First-principles data

At the r2SCAN meta-GGA level, a near-interface Ge vacancy, SiO2 on relaxed (001) Si0.25Ge0.75 (d_int = 2.1 Å in Si0.25Ge0.75 (interface #2), 1NN shell: 2 Ge, 2 Si) (remark: one site in one model; one charge is only metastable; not converged with the cell's size; the same calculation in HSE06 missed its lab check) shows an E(+1/0) − EV, with EV of Si0.25Ge0.75 of -0.41 eV.